First-principles data

According to r²SCAN, the ordered Rb₀.₅K₀.₅TaTeO₆ (211) surface (space group Imm2, no. 44) (remark: perhaps lowered by a distortion) has a γ_surf of 1.2 J m⁻².

At the r²SCAN+rVV10 level, In₃AsSe₆ (space group P-1, no. 2) shows a ρ_calc of 5.44 g/cm3, a signed distance to the hull of all other phases (positive above) of 35 meV/atom and an energy of cohesion of 3.23 eV per atom.

According to r²SCAN, the Ga₄Co (10-11) surface (space group R-3m, no. 166) (non-spin-polarized) has a workfunction of 4.4 eV.

At the r²SCAN+U level, MoScO₃ (space group R-3, no. 148) shows a rigidity modulus of 72 GPa and a Young modulus of 193 GPa.

According to r²SCAN, Ru₄Th₃Ac (space group P2₁/m, no. 11) has a net magnetization of 0.0 μB/atom.

According to r²SCAN+U+rVV10, TcCu₈Tl₂₃Br₄₈ (space group P-1, no. 2) has an enthalpy of formation of -0.7 eV per atom.

According to r²SCAN, OsNdB₄ (space group Pbam, no. 55) has an enthalpy of formation of -0.5 eV per atom.

According to r²SCAN, LaKO₂ (space group P6₃/mmc, no. 194) has a ρ_calc of 4.68 g/cm3, a signed distance to the hull of all other phases (positive above) of 9 meV/atom and an energy of cohesion of 5.47 eV per atom. Experiment gives LaKO2 (α-NaFeO2 type, R-3m) a density of 4.72 g/cm³ (X-ray density).

At the r²SCAN level, HfSiO4 (space group Cmcm) shows a ρ_calc of 6.15 g/cm3, a signed distance to the hull of all other phases (positive above) of 162 meV/atom and an energy of cohesion of 7.02 eV per atom. As measured, HfSiO4 (hafnon, I41/amd) has a density of 6.97 g/cm³ (calculated from X-ray cell, synthetic).

According to r²SCAN, AgCs₂ (space group P4₂/mnm, no. 136) has a bulk elastic modulus of 4 GPa.

According to HSE06, NbMg₂Li₃O₆ (space group Fddd, no. 70) has a calculated energy gap of 5.4 eV.

According to r²SCAN, Hf₈Ba₇RbN₁₆ (space group Amm2, no. 38) has a rigidity modulus of 41 GPa and a Young modulus of 109 GPa.

At the an optimally tuned hybrid (PBE-based) level, ZrLu₂CaSeS₅ (space group Cm, no. 8) shows a short-range HFX fraction αSR (tuned) of 31.2 % and a spatial spread of the Wannier orbital on which the hybrid functional is tuned of 2.27 Å².

According to HSE06, Sr₅As₂O₈ (space group Pmn2₁, no. 31) has a net magnetization of 0.0 μB/atom.

According to r²SCAN, PtZn₃₄HgTe₃₆ (space group Pmm2, no. 25) (remark: the magnetic order is undecided) has a site magnetic moment (max.) of 0.17 Bohr magnetons, a magnetization of 0.00 T, an absolute value of the spin polarization at EF of 7 % and a min(E_non-FM) − EFM of -1 meV per magnetic atom.

According to r²SCAN+rVV10, Ba7Bi2Te4 (space group P1) has a net magnetization of 0.0 μB/atom.